Computed values

r2SCAN+rVV10 run on a free-standing (100) film of 6 cation layers cut from antipolar orthorhombic (Pbca) Hf0.5Zr0.5O2, indexed on a 10.0 × 5.2 × 5.1 Å cell, Hf and Zr in alternate planes, with 1 HF taken up on each face per 27 Å² cell (remark: not checked against measurements; the bare film is only metastable) finished: energy of adsorption on the initially bare film, per HF (negative when energetically favoured) = -2.498 eV
HSE06 on r2SCAN+rVV10 geometries run on vacuum-separated HfO2 (100) slab containing 6 cation planes and constructed from the antipolar orthorhombic structure (space group Pbca), indexed with a = 10.0 Å, b = 5.2 Å, c = 5.0 Å, coverage of 2 HF per 26 Å² on each surface (remark: not checked against measurements; the bare film is only metastable) finished: energy of adsorption on the initially bare film, per HF (negative when energetically favoured) = -2.269 eV